Calculated properties

GGA-PBEsol gives CaLaPtSi (space group Pm, monoclinic) an average distance between Ca and its 7 nearest neighbours of 3.124 angstrom and an average distance between La and its 7 nearest neighbours of 3.144 angstrom.
r²SCAN gives ordered Sr$_{0.5}$Ca$_{0.5}$ZnO$_2$ (space group Pmn2$_1$, orthorhombic) an average distance between Ca and its 7 nearest neighbours of 2.481 angstrom.